Simulation summary

GGA-PBE run on orthorhombic Hg₅S₂Se₂Te (100) surface (Imm2), 8.7 Å thick finished: calculated lowest direct bandgap = 0.475 eV
GGA-PBEsol run on orthorhombic ordered AlP₀.₂₅As₀.₇₅ (Pmm2) finished: lattice parameter along the a axis = 3.982 Å, unit-cell edge length b = 7.965 Å, cell length c = 5.631 Å
PBE+D3 run on cubic trigermanium tetranitride (I-43d), S at the N position, 1 in every 16 substituted (remark: doubtful: it includes the strain energy of another functional's geometry) finished: energy of substitution = 2.41 eV
r²SCAN run on SiGeC4N8 (P-43m) (remark: doubtful: the cell and its end members may not have kept one structure) finished: excess enthalpy over a mechanical mixture of Pn-3m SiC₂N₄ and Pn-3m GeC₂N₄ = 0.055 meV atom⁻¹
PET-OMat-S (machine-learned potential) run on orthorhombic Sc₂AlN₃ (Immm) finished: Hill shear modulus = 146.5 GPa, E_VRH = 356.3 GPa
GGA-PBEsol run on LaZn2 (Imma), (110) surface, 9.8 Å film finished: E_vac − E_F = 3.16 eV
r²SCAN run on trigonal Al₃NPAs (11-20) surface (P3m1), 5.5 Å thick finished: average nearest-neighbor distance = 2.101 Å, slab thickness between the outermost nuclei = 4.543 Å, shortest interatomic distance = 1.808 Å
GGA-PBE run on trigonal TiCrSb₂ (11-20) surface (P-3m1), 8.1 Å thick finished: net magnetization = 0.76 μ_B/atom
LDA run on CrBr3 (R-3), sheet, 1 layer finished: electron affinity χ = 4.95 eV
HSE06@PBE run on rhombohedral CdZnSeTe (11-20) surface (R3m), 19.7 Å thick finished: calculated lowest direct bandgap = 1.722 eV
GGA-PBEsol run on trigonal Hf₂Zr₄CN₅ (P3m1), neutral C antisite on the N site (site 2 of 5), 36 atoms per supercell finished: N(E) within ~0.4 eV of E_F = 0.277 states/eV per atom
MACE-MPA-0 (machine-learned potential) run on tetragonal FeRh₂Sb (I4/mmm) finished: cell volume per atom = 15.2 Å³/atom
GGA-PBE run on orthorhombic ordered Ge₀.₁₂₅Si₀.₈₇₅ (Amm2), neutral Si self-interstitial, 32-atom host supercell, Si-rich regime (remark: doubtful) finished: formation enthalpy = 3.55 eV
GGA-PBEsol run on HfTiO4 (P21/m), (010) surface, 5.8 Å film finished: average nearest-neighbor distance = 1.850 Å, slab thickness between the outermost nuclei = 5.114 Å, shortest interatomic distance = 1.795 Å
GGA-PBEsol run on rhombohedral ordered Ga₀.₆Al₀.₄P (11-20) surface (R3m), 7.8 Å thick finished: ionization potential (IP) = 5.55 eV
r²SCAN run on orthorhombic GaAl₂As₃ (010) surface (Imm2), 6.0 Å thick finished: calculated lowest direct bandgap = 0.954 eV
LDA run on platinum (110) surface, 4.2 Å thick finished: N(E) within ~0.2 eV of E_F = 2.719 states/eV per atom
GGA-PBEsol run on boron nitride, nanosheet finished: lattice parameter along the a axis = 2.505 Å, separation of the outermost nuclei along the surface normal = 0.000 Å
GGA-PBEsol run on cubic RbZnH₃ (Pm-3m) finished: cell volume per atom = 11.8 Å³/atom
r2SCAN+D3(BJ) run on orthorhombic In₃GaSb₂P₂ (Amm2) finished: longitudinal sound velocity v_l (polycrystalline) = 4.287 km s⁻¹, S-wave velocity of the polycrystalline material = 2.339 km s⁻¹, θ_D^el = 255.2 K
GGA-PBE run on LiI (P63mc), Te substituting for I, 1 in 18 finished: lattice parameter along the a axis = 4.602 Å, cell length c = 7.345 Å, average distance from the dopant site to its 4 nearest neighbors = 2.878 Å, relative variation of the volume per atom = 0.259 %
PET-OMat-S (machine-learned potential) run on graphite (C) (P63/mmc), neutral C vacancy (site 2 of 2), 36-atom cell, from the pure elements (remark: doubtful: it includes the strain energy of another functional's geometry) finished: formation enthalpy = 7.44 eV
GGA-PBE run on rhombohedral ordered InP₀.₅Sb₀.₅ (11-20) surface (R3m), 8.9 Å thick finished: average nearest-neighbor distance = 2.643 Å, slab thickness between the outermost nuclei = 7.787 Å, shortest interatomic distance = 2.559 Å
GGA-PBEsol run on α-quartz silicon(IV) oxide (0001) surface, 9.1 Å thick finished: electron affinity χ = 4.69 eV; vs lab value: SiO2 (amorphous): electron affinity = 0.9 eV (300 K, approximate)